When the band of the Si-O stretch of OH bonded to Hf and Si (one mode per cell) at the reacting site after the step Hf-O-H* + HfCl4 → Hf-O-HfCl3* + HCl (earlier: HfCl4 binds at O-H and loses Cl as HCl, then H2O replaces the grafted group's Cl with OH, releasing HCl (three times)) on α-cristobalite SiO2(101) with 4.9 single silanols per nm² (1.6 nm² cell) is calculated with r2SCAN+rVV10 (remark: the product may have lower forms), the mean length of the stretching bonds is 1.686 Å and the Cartesian force constant between the bond's two atoms (along the bond) is 17.4 eV/Å².